Compound & Space group & Case & Functional & Remark & Lowest Γ-point phonon frequency excluding acoustic modes (imaginary reported as negative) [cm-1] \\
\hline
RuNiPtIn & No. 216 & - & MACE-MPA-0 (machine-learned potential) & - & 106.4 \\
Ta2Pd3Pt3 & Pmmm & - & DFT (PBEsol) & - & 88.50 \\
C₁₀H₄Br₂N₄S₄ & No. 14 & at 4 GPa & r2SCAN+D3(BJ) & - & 41.90 \\
Nb₄B₂TiSe & No. 187 & - & MACE-MPA-0 (machine-learned potential) & - & 49.19 \\
Au₂CdGeS₄ & No. 121 & - & r2SCAN meta-GGA & - & -48.09 \\
NiAuAgIn & No. 216 & - & MACE-MPA-0 (machine-learned potential) & - & 89.59 \\
Al₂SiSe & No. 166 & - & MACE-MPA-0 (machine-learned potential) & - & 61.46 \\
Zr₂Au₄Cd₃ & No. 12 & - & PET-MAD-S 1.6 (machine-learned potential) & - & 35.06 \\
GeSn₄S₂Te₃ & No. 139 & - & DFT (PBEsol) & - & -90.28 \\
Cu2Co8In5Ga & I4/mmm & - & SevenNet-0 (machine-learned potential) & - & -73.59 \\
NaScTi₂O₆ & No. 146 & - & SevenNet-l3i5+D3(BJ) (machine-learned potential) & - & 174.7 \\
UCuP₂ & No. 129 & - & DFT (PBEsol) & - & 72.76 \\
Sr₄CaHg & No. 123 & - & PET-OMAD-S (machine-learned potential) & - & 35.32 \\
In₂Al₂BP₅ & No. 8 & - & GFN1-xTB (tight binding) & - & 32.55 \\
UIr₃B₂ & No. 191 & +0.5% uniaxial strain along [0001] & PET-OMat-S (machine-learned potential) & - & 61.16 \\
C₂Sb₂O₆S₂ & No. 15 & at 6 GPa & rVV10 & - & -63.88 \\
Sc₂PdZn & No. 225 & - & PET-OMat-S (machine-learned potential) & - & 65.92 \\
In₄Al₃Sb₇ & No. 160 & R3m order with 29% unlike pairs & PET-OMat-S (machine-learned potential) & - & 20.99 \\
HgInPSe & R3m & - & SOGGA & - & 28.80 \\
Zr₃V & No. 63 & - & PET-OMat-S (machine-learned potential) & - & 41.51 \\
Ta3Ni & Pm-3n & - & SevenNet-0 (machine-learned potential) & - & 71.45 \\
Cu₂ScInS₄ & No. 17 & - & MACE-MPA-0 (machine-learned potential) & - & 38.61 \\
Pd₃AuIn₅Sn₃ & No. 8 & - & SevenNet-0 (machine-learned potential) & - & 47.60 \\
PtPd2Tl & P4/mmm & - & optB88-vdW & - & 85.19 \\
Nb2TaW6 & C2/m & - & DFT (PBEsol) & - & 135.1 \\
Al2Ga2S5Se & C2 & - & PET-OMat-S+D3(BJ) (machine-learned potential) & - & 80.81 \\
Au₃Cu₃Ga₂ & No. 47 & - & HSE06 hybrid DFT & doubtful: it relaxed to a cell whose proportions differ from the given one's by over 8% & 38.55 \\
Mg₅FeNi₂O₈ & No. 123 & - & MACE-MPA-0 (machine-learned potential) & not the ground state & 120.9 \\
Na2Cd2GeSn & P-6m2 & - & SevenNet-l3i5 (machine-learned potential) & - & -53.74 \\
Sr2Zr3O8 & C2/m & - & SevenNet-0+D3(BJ) (machine-learned potential) & - & 95.97 \\
CoRhAs₂ & No. 11 & - & PET-OMat-S (machine-learned potential) & - & 99.50 \\
Ru₁₃Ir₃ & No. 123 & - & DFT (PBEsol) & - & -198.6 \\